DFT results

We ran r2SCAN+rVV10 on one Zr atom on a free-standing octahedral (1T) TiS2 monolayer missing one S atom from its upper face (initial adsorption site, atom arriving from below) (remark: the spin state depends on the k-mesh; the atom pulls one of the sheet's from its place) and found that its site-projected moment of Zr (Hirshfeld scheme) is 0.67 μB and its total magnetisation is 0.61 μB.